DFT results

Q: What does HSE06 give for cubic Ca₈Pt (Fm3̄m, cubic) (remark: doubtful: it includes the strain energy of another functional's geometry)?
A: The formation energy is -0.26 eV per atom.

Task: estimate the MACE-MPA-0 (machine-learned potential) result for orthorhombic AsCsNa₂ (Pmmn, orthorhombic) (remark: without LO-TO splitting).
Answer: highest zone-center phonon frequency 204 cm⁻¹

Task: estimate the DD-r2SCANH result for cadmoselite (CdSe).
Answer: calculated band gap 1.92 eV
In the lab, it shows a band gap of 1.74 eV (hexagonal).

Q: What does PBEsol give for Ti3Ru5 (Cmmm)?
A: The density is 9.640 g/cm³, the mean distance to the nearest neighbour is 2.576 Å, the lattice constant a is 6.294 Å, the lattice constant b is 8.524 Å, the lattice constant c is 4.167 Å and the mean distance from the Ru site to its first shell of neighbours is 2.750 Å.

Task: estimate the TM result for hexagonal C₂SeSnTi₄ (P6̄m2, hexagonal) (20 GPa).
Answer: density of states within about 0.2 eV of the Fermi level 0.357 states/eV per atom

Q: What does PBEsol give for tetragonal In₃N₇Sc₄ (I4/mmm, tetragonal) (12 GPa)?
A: The calculated smallest direct gap is 0.416 eV.

Q: What does PET-OMAD-S (machine-learned potential) give for trigonal CaRh₂S₆ (P3̄1m, trigonal)?
A: The volume is 18.1 Å³ per atom.

Task: estimate the SCAN result for monoclinic AuI₄Tl (C2/m, monoclinic).
Answer: mean electron effective mass 0.39 electron masses